Relaxed structures from a DFT study of CH3 adsorbed on Si-terminated tetragonal WSi2(112) precovered with 14.5 Si per nm²

They can include metastable forms and reference structures, such as a clean host or a free molecule. Learned potentials proposed many of the starting structures, and made any amorphous part.

A slab (CH3Si78W24), relaxed in rev-vdW-DF2 with the first 48 atoms held:
106
Lattice="12.8777 0 0 -3.2607 9.6582 0 0 0 27.5" pbc="T T F"
Si 3.079 3.092 6
Si 9.518 3.092 6
Si -0.154 6.311 6
Si 6.285 6.311 6
Si 3.051 9.531 6
Si 9.49 9.531 6
Si 5.51 2.3 6.67
Si 11.949 2.3 6.67
Si 2.276 5.519 6.67
Si 8.715 5.519 6.67
Si -0.957 8.739 6.67
Si 5.482 8.739 6.67
W 1.479 1.485 7.322
W 7.918 1.485 7.322
W 4.685 4.705 7.322
W 11.124 4.705 7.322
W 1.451 7.924 7.322
W 7.89 7.924 7.322
Si 3.887 0.671 7.973
Si 10.326 0.671 7.973
Si 0.654 3.89 7.973
Si 7.093 3.89 7.973
Si 3.86 7.109 7.973
Si 10.299 7.109 7.973
Si 3.085 3.098 8.643
Si 9.524 3.098 8.643
Si -0.148 6.317 8.643
Si 6.29 6.317 8.643
Si 3.057 9.537 8.643
Si 9.496 9.537 8.643
W 5.493 2.283 9.294
W 11.932 2.283 9.294
W 2.26 5.503 9.294
W 8.699 5.503 9.294
W -0.973 8.722 9.294
W 5.465 8.722 9.294
Si 1.462 1.468 9.946
Si 7.901 1.468 9.946
Si 4.668 4.688 9.946
Si 11.107 4.688 9.946
Si 1.435 7.907 9.946
Si 7.874 7.907 9.946
Si 3.893 0.676 10.616
Si 10.332 0.676 10.616
Si 0.66 3.896 10.616
Si 7.099 3.896 10.616
Si 3.866 7.115 10.616
Si 10.304 7.115 10.616
W 9.494 9.531 11.249
W 3.087 3.098 11.322
W 9.513 3.087 11.265
W -0.163 6.322 11.299
W 6.285 6.318 11.329
W 3.051 9.51 11.292
Si 5.506 2.265 11.883
Si 11.917 2.28 11.902
Si 2.256 5.505 11.919
Si 8.716 5.508 11.898
Si -1.003 8.72 11.918
Si 5.469 8.712 11.911
Si 1.461 1.47 12.625
Si 7.954 7.999 12.551
Si 7.925 1.459 12.672
Si 4.665 4.69 12.652
Si 11.107 4.697 12.669
Si 1.424 7.935 12.696
W 3.909 0.712 13.222
W 10.357 0.696 13.238
W 0.644 3.902 13.182
W 7.122 3.871 13.179
W 3.838 7.113 13.325
W 10.303 7.117 13.31
Si 9.542 3.122 13.849
Si 6.314 6.208 13.918
Si -0.197 6.339 13.902
Si 3.018 9.534 13.916
Si 2.95 3.023 13.994
Si -0.514 1.9 14.418
Si 5.412 2.524 14.467
Si 8.698 5.468 14.488
Si 2.077 5.647 14.52
Si 5.41 9.013 14.479
Si -1.213 9.075 14.5
Si 8.644 8.639 14.84
Si -0.424 4.136 15.648
Si 4.782 6.051 15.726
Si 4.563 0.418 15.774
Si 9.587 1.489 15.788
Si 7.665 3.223 15.771
Si 10.836 6.001 15.771
Si 3.366 7.987 15.997
Si 3.85 3.873 16.146
Si 7.116 7.171 16.09
Si 0.157 0.538 16.258
Si 1.694 4.821 16.721
Si -0.5 7.571 16.705
Si 2.373 0.151 16.933
Si 5.567 2.339 16.917
Si 8.606 5.336 16.888
Si 5.468 8.937 16.866
Si 11.568 2.297 16.991
Si 1.704 7.056 17.434
C 2.053 7.689 19.183
H 1.995 8.789 19.204
H 3.063 7.389 19.501
H 1.318 7.284 19.893

A slab (CH3Si78W24), relaxed in rev-vdW-DF2 with the first 48 atoms held:
106
Lattice="12.8777 0 0 -3.2607 9.6582 0 0 0 27.5" pbc="T T F"
Si 3.079 3.092 6
Si 9.518 3.092 6
Si -0.154 6.311 6
Si 6.285 6.311 6
Si 3.051 9.531 6
Si 9.49 9.531 6
Si 5.51 2.3 6.67
Si 11.949 2.3 6.67
Si 2.276 5.519 6.67
Si 8.715 5.519 6.67
Si -0.957 8.739 6.67
Si 5.482 8.739 6.67
W 1.479 1.485 7.322
W 7.918 1.485 7.322
W 4.685 4.705 7.322
W 11.124 4.705 7.322
W 1.451 7.924 7.322
W 7.89 7.924 7.322
Si 3.887 0.671 7.973
Si 10.326 0.671 7.973
Si 0.654 3.89 7.973
Si 7.093 3.89 7.973
Si 3.86 7.109 7.973
Si 10.299 7.109 7.973
Si 3.085 3.098 8.643
Si 9.524 3.098 8.643
Si -0.148 6.317 8.643
Si 6.29 6.317 8.643
Si 3.057 9.537 8.643
Si 9.496 9.537 8.643
W 5.493 2.283 9.294
W 11.932 2.283 9.294
W 2.26 5.503 9.294
W 8.699 5.503 9.294
W -0.973 8.722 9.294
W 5.465 8.722 9.294
Si 1.462 1.468 9.946
Si 7.901 1.468 9.946
Si 4.668 4.688 9.946
Si 11.107 4.688 9.946
Si 1.435 7.907 9.946
Si 7.874 7.907 9.946
Si 3.893 0.676 10.616
Si 10.332 0.676 10.616
Si 0.66 3.896 10.616
Si 7.099 3.896 10.616
Si 3.866 7.115 10.616
Si 10.304 7.115 10.616
W 3.043 9.527 11.247
W 9.484 9.533 11.237
W 3.081 3.089 11.341
W 9.521 3.08 11.265
W -0.157 6.324 11.266
W 6.293 6.318 11.321
Si 5.492 2.262 11.92
Si 11.925 2.267 11.922
Si 2.278 5.503 11.917
Si 8.719 5.514 11.891
Si -1.026 8.756 11.943
Si 5.451 8.718 11.965
Si 1.463 1.462 12.627
Si 11.116 4.689 12.632
Si 1.467 7.975 12.629
Si 7.94 7.99 12.559
Si 7.911 1.447 12.652
Si 4.686 4.684 12.684
W 0.657 3.921 13.192
W 7.15 3.861 13.203
W 3.853 7.146 13.215
W 10.336 7.1 13.229
W 3.887 0.705 13.252
W 10.34 0.673 13.267
Si 9.566 3.169 13.805
Si -0.191 6.26 13.794
Si 6.288 6.161 13.92
Si 2.956 3.119 14.071
Si -0.463 1.84 14.432
Si 2.778 9.285 14.419
Si 5.723 2.14 14.466
Si 8.671 5.615 14.488
Si 2.107 5.816 14.547
Si -0.719 8.551 14.543
Si 5.21 9.151 14.589
Si 8.83 8.772 14.75
Si 4.687 6.52 15.645
Si 2.831 1.199 15.65
Si 9.836 1.684 15.659
Si -0.351 4.152 15.664
Si 7.841 3.359 15.766
Si 10.833 6.013 15.762
Si 7.304 7.147 16.005
Si 3.891 4.26 16.051
Si 0.553 0.518 16.226
Si 5.65 2.808 16.762
Si 1.668 4.919 16.807
Si 1.129 7.173 16.845
Si 2.688 8.864 16.775
Si 8.716 5.353 16.92
Si -1.125 7.979 16.861
Si 11.834 2.218 16.978
Si 5.158 8.51 16.965
Si 4.468 0.915 17.425
C 3.737 0.966 19.167
H 3.066 1.834 19.262
H 3.163 0.055 19.385
H 4.545 1.067 19.905

A slab (CH3Si78W24), relaxed in rev-vdW-DF2 with the first 48 atoms held:
106
Lattice="12.8777 0 0 -3.2607 9.6582 0 0 0 27.5" pbc="T T F"
Si 3.079 3.092 6
Si 9.518 3.092 6
Si -0.154 6.311 6
Si 6.285 6.311 6
Si 3.051 9.531 6
Si 9.49 9.531 6
Si 5.51 2.3 6.67
Si 11.949 2.3 6.67
Si 2.276 5.519 6.67
Si 8.715 5.519 6.67
Si -0.957 8.739 6.67
Si 5.482 8.739 6.67
W 1.479 1.485 7.322
W 7.918 1.485 7.322
W 4.685 4.705 7.322
W 11.124 4.705 7.322
W 1.451 7.924 7.322
W 7.89 7.924 7.322
Si 3.887 0.671 7.973
Si 10.326 0.671 7.973
Si 0.654 3.89 7.973
Si 7.093 3.89 7.973
Si 3.86 7.109 7.973
Si 10.299 7.109 7.973
Si 3.085 3.098 8.643
Si 9.524 3.098 8.643
Si -0.148 6.317 8.643
Si 6.29 6.317 8.643
Si 3.057 9.537 8.643
Si 9.496 9.537 8.643
W 5.493 2.283 9.294
W 11.932 2.283 9.294
W 2.26 5.503 9.294
W 8.699 5.503 9.294
W -0.973 8.722 9.294
W 5.465 8.722 9.294
Si 1.462 1.468 9.946
Si 7.901 1.468 9.946
Si 4.668 4.688 9.946
Si 11.107 4.688 9.946
Si 1.435 7.907 9.946
Si 7.874 7.907 9.946
Si 3.893 0.676 10.616
Si 10.332 0.676 10.616
Si 0.66 3.896 10.616
Si 7.099 3.896 10.616
Si 3.866 7.115 10.616
Si 10.304 7.115 10.616
W 9.491 9.532 11.228
W 3.081 3.09 11.328
W 9.515 3.079 11.258
W -0.154 6.325 11.277
W 6.284 6.32 11.325
W 3.041 9.521 11.321
Si 5.507 2.261 11.905
Si 11.926 2.278 11.908
Si 2.258 5.504 11.913
Si 8.722 5.502 11.882
Si -1.025 8.747 11.93
Si 5.471 8.717 11.917
Si 1.438 1.463 12.619
Si 4.694 4.714 12.634
Si 11.107 4.676 12.649
Si 7.96 7.995 12.561
Si 7.92 1.463 12.701
Si 1.424 7.931 12.706
W 10.37 0.7 13.223
W 0.647 3.912 13.186
W 7.142 3.884 13.189
W 10.322 7.093 13.218
W 3.867 0.708 13.292
W 3.86 7.117 13.322
Si -0.192 6.268 13.83
Si 9.573 3.118 13.852
Si 6.372 6.258 13.916
Si 2.973 3.162 13.985
Si 3.014 9.535 13.96
Si -0.512 1.867 14.455
Si 5.397 2.643 14.491
Si 8.75 5.508 14.476
Si 2.116 5.667 14.539
Si -0.878 8.589 14.518
Si 5.399 9.049 14.486
Si 8.891 8.798 14.724
Si 2.637 1.391 15.602
Si -0.339 4.249 15.697
Si 4.881 5.932 15.701
Si 9.713 1.476 15.805
Si 7.78 3.286 15.794
Si -2.041 6.095 15.806
Si 4.766 0.427 16.016
Si 7.274 7.261 16.003
Si 3.615 7.836 16.046
Si 0.545 0.466 16.346
Si 3.711 3.907 16.311
Si 1.622 5.296 16.822
Si -1.011 8.094 16.843
Si 11.803 2.235 16.9
Si 5.645 2.493 16.913
Si 8.662 5.399 16.899
Si 5.637 8.944 16.887
Si 1.462 7.801 17.201
C 1.93 8.3 18.976
H 1.963 9.394 19.09
H 2.912 7.889 19.249
H 1.173 7.901 19.667

A slab (CH3Si78W24), relaxed in rev-vdW-DF2 with the first 48 atoms held:
106
Lattice="12.8777 0 0 -3.2607 9.6582 0 0 0 27.5" pbc="T T F"
Si 3.079 3.092 6
Si 9.518 3.092 6
Si -0.154 6.311 6
Si 6.285 6.311 6
Si 3.051 9.531 6
Si 9.49 9.531 6
Si 5.51 2.3 6.67
Si 11.949 2.3 6.67
Si 2.276 5.519 6.67
Si 8.715 5.519 6.67
Si -0.957 8.739 6.67
Si 5.482 8.739 6.67
W 1.479 1.485 7.322
W 7.918 1.485 7.322
W 4.685 4.705 7.322
W 11.124 4.705 7.322
W 1.451 7.924 7.322
W 7.89 7.924 7.322
Si 3.887 0.671 7.973
Si 10.326 0.671 7.973
Si 0.654 3.89 7.973
Si 7.093 3.89 7.973
Si 3.86 7.109 7.973
Si 10.299 7.109 7.973
Si 3.085 3.098 8.643
Si 9.524 3.098 8.643
Si -0.148 6.317 8.643
Si 6.29 6.317 8.643
Si 3.057 9.537 8.643
Si 9.496 9.537 8.643
W 5.493 2.283 9.294
W 11.932 2.283 9.294
W 2.26 5.503 9.294
W 8.699 5.503 9.294
W -0.973 8.722 9.294
W 5.465 8.722 9.294
Si 1.462 1.468 9.946
Si 7.901 1.468 9.946
Si 4.668 4.688 9.946
Si 11.107 4.688 9.946
Si 1.435 7.907 9.946
Si 7.874 7.907 9.946
Si 3.893 0.676 10.616
Si 10.332 0.676 10.616
Si 0.66 3.896 10.616
Si 7.099 3.896 10.616
Si 3.866 7.115 10.616
Si 10.304 7.115 10.616
W 9.487 9.535 11.24
W 3.087 3.091 11.328
W 9.515 3.084 11.26
W -0.162 6.325 11.288
W 6.283 6.315 11.333
W 3.04 9.514 11.307
Si 5.505 2.253 11.893
Si 11.921 2.286 11.901
Si 2.264 5.5 11.922
Si 8.713 5.504 11.888
Si -1.03 8.744 11.935
Si 5.469 8.712 11.918
Si 1.443 1.472 12.579
Si 4.692 4.709 12.629
Si 11.1 4.685 12.649
Si 7.948 8.001 12.557
Si 7.926 1.458 12.675
Si 1.427 7.933 12.675
W 10.354 0.702 13.232
W 0.648 3.924 13.208
W 7.136 3.863 13.19
W 3.86 0.697 13.275
W 3.847 7.114 13.313
W 10.307 7.098 13.265
Si 9.561 3.12 13.846
Si -0.223 6.278 13.825
Si 6.338 6.229 13.931
Si 3.008 9.504 13.932
Si 2.96 3.056 13.967
Si -0.512 1.862 14.41
Si 5.436 2.547 14.481
Si 8.705 5.5 14.484
Si 5.374 9.065 14.487
Si 2.009 5.824 14.583
Si -0.983 8.667 14.564
Si 8.782 8.714 14.788
Si 2.691 1.288 15.634
Si -0.539 4.082 15.622
Si 4.797 5.982 15.699
Si 9.66 1.458 15.794
Si 7.766 3.27 15.789
Si 10.817 6.018 15.82
Si 4.912 0.391 15.995
Si 3.837 3.819 16.141
Si 7.193 7.225 16.05
Si 3.493 7.91 16.063
Si 0.414 0.616 16.166
Si 1.587 4.561 16.745
Si -0.64 7.752 16.749
Si 5.69 2.473 16.949
Si 8.633 5.373 16.909
Si 1.539 6.845 16.906
Si 5.554 8.948 16.887
Si 11.66 2.22 17.015
C -1.161 8.398 18.455
H -2.239 8.615 18.495
H -0.604 9.303 18.738
H -0.942 7.608 19.193
